Relaxed structures from a DFT study of AlH3(N(CH3)3) adsorbed on Al-terminated NiAl(100)

They can include metastable forms and reference structures, such as a clean host or a free molecule. Learned potentials proposed many of the starting structures, and made any amorphous part.

A slab (Al49C3H12NNi36), relaxed in rev-vdW-DF2 with the first 48 atoms held:
101
Lattice="10.3862 0 0 -3.9947 9.5872 0 0 0 27.5" pbc="T T F"
Al 1.997 0.4 6
Al 5.992 1.198 6
Al -0.399 1.997 6
Al 3.595 2.796 6
Al 7.59 3.595 6
Al 1.198 4.394 6
Al 5.193 5.193 6
Al -1.198 5.992 6
Al 2.796 6.791 6
Al 6.791 7.59 6
Al 0.399 8.389 6
Al 4.394 9.188 6
Ni 0 0 7.44
Ni 3.995 0.799 7.44
Ni 7.989 1.598 7.44
Ni 1.598 2.397 7.44
Ni 5.593 3.196 7.44
Ni -0.799 3.995 7.44
Ni 3.196 4.794 7.44
Ni 7.19 5.593 7.44
Ni 0.799 6.392 7.44
Ni 4.794 7.19 7.44
Ni -1.598 7.989 7.44
Ni 2.397 8.788 7.44
Al 1.997 0.4 8.881
Al 5.992 1.198 8.881
Al -0.399 1.997 8.881
Al 3.595 2.796 8.881
Al 7.59 3.595 8.881
Al 1.198 4.394 8.881
Al 5.193 5.193 8.881
Al -1.198 5.992 8.881
Al 2.796 6.791 8.881
Al 6.791 7.59 8.881
Al 0.399 8.389 8.881
Al 4.394 9.188 8.881
Ni 0 0 10.321
Ni 3.995 0.799 10.321
Ni 7.989 1.598 10.321
Ni 1.598 2.397 10.321
Ni 5.593 3.196 10.321
Ni -0.799 3.995 10.321
Ni 3.196 4.794 10.321
Ni 7.19 5.593 10.321
Ni 0.799 6.392 10.321
Ni 4.794 7.19 10.321
Ni -1.598 7.989 10.321
Ni 2.397 8.788 10.321
Al 1.188 4.383 11.743
Al -1.208 5.987 11.746
Al 2.004 0.4 11.764
Al 5.995 1.203 11.773
Al -0.406 1.991 11.8
Al 3.604 2.792 11.767
Al 7.587 3.587 11.765
Al 5.188 5.184 11.764
Al 2.795 6.802 11.751
Al 6.792 7.594 11.762
Al 0.408 8.4 11.756
Al 4.398 9.198 11.766
Ni 1.629 2.397 13.211
Ni -0.808 3.993 13.22
Ni 3.154 4.8 13.174
Ni 7.171 5.616 13.222
Ni 0.789 6.38 13.152
Ni 4.792 7.164 13.216
Ni -1.574 7.984 13.186
Ni -3.979 9.58 13.246
Ni 3.979 0.799 13.269
Ni 7.981 1.599 13.342
Ni 5.597 3.2 13.28
Ni 2.408 8.804 13.258
Al 2.007 0.371 14.634
Al 5.933 1.189 14.618
Al 3.574 2.841 14.625
Al 7.587 3.698 14.591
Al 1.179 4.414 14.602
Al 5.135 5.215 14.624
Al -1.17 6.008 14.589
Al 2.753 6.768 14.587
Al 6.831 7.571 14.621
Al 0.407 8.347 14.603
Al 4.435 9.092 14.585
Al -0.267 2.028 14.707
H 6.377 1.276 16.289
Al 8.14 1.623 16.253
H 7.585 3.368 16.264
H 4.292 9.38 16.257
H 0.031 1.12 18.09
H -0.894 3.378 18.246
N 8.364 1.589 18.317
H 5.352 9.295 18.29
H 6.961 0.029 18.594
C 9.54 0.733 18.628
H 7.755 3.602 18.593
H 6.292 1.677 18.743
C 8.629 2.97 18.792
C 7.155 1.04 18.976
H 9.728 0.741 19.715
H 8.844 2.959 19.874
H 7.303 1.002 20.069
